Task: estimate the r²SCAN+rVV10 result for Mn adatom on a free-standing 1T-PtS$_2$ monolayer with a nearest-neighbour S divacancy across the layer, one vacancy in the top and one in the bottom face (remark: this method missed its lab check; the empty opening is metastable; a lower state that displaces an atom of the sheet isn't counted).
Answer: binding energy (at its deepest site, against the free atom, positive if bound) 4.11 eV, energy relative to bulk Mn (at its deepest site) -0.66 eV and energy relative to an adatom on the pristine sheet (at its deepest site) -1.24 eV

Task: estimate the r²SCAN+rVV10 result for a single Rh atom on free-standing graphene with an O-doped divacancy (4 rim C atoms replaced by O) (remark: this method missed its lab check).
Answer: binding energy (at its deepest site, against the free atom, positive if bound) 2.12 eV, energy relative to the free atom (at the transition state for passing through) -0.17 eV, energy relative to bulk Rh (at its deepest site) 3.67 eV, energy relative to bulk Rh (at the transition state for passing through) 5.61 eV, energy relative to an adatom on the pristine sheet (at its deepest site) -0.72 eV and energy relative to an adatom on the pristine sheet (at the transition state for passing through) 1.22 eV

Q: What does r²SCAN+rVV10 give for a single Cr adatom on free-standing monolayer h-BN with an H-terminated six-atom ring vacancy (6 rim atoms, one H each) (remark: this method missed its lab check)?
A: The binding energy (at its deepest site, against the free atom, positive if bound) is 0.32 eV, the energy relative to the free atom (at the transition state for passing through) is 0.73 eV, the energy relative to bulk Cr (at its deepest site) is 3.42 eV, the energy relative to bulk Cr (at the transition state for passing through) is 4.48 eV, the energy relative to an adatom on the pristine sheet (at its deepest site) is -0.07 eV and the energy relative to an adatom on the pristine sheet (at the transition state for passing through) is 0.99 eV.

Q: What does rev-vdW-DF2 on r²SCAN+rVV10 geometries give for one Co atom on free-standing graphene with a Stone-Wales defect (remark: the same calculation in r2SCAN+rVV10 missed its lab check)?
A: The binding energy (at its deepest site, against the free atom, positive if bound) is 1.71 eV, the energy relative to the free atom (at the transition state for passing through) is 0.72 eV, the energy relative to an adatom on the pristine sheet (at its deepest site) is -0.93 eV and the energy relative to an adatom on the pristine sheet (at the transition state for passing through) is 1.50 eV.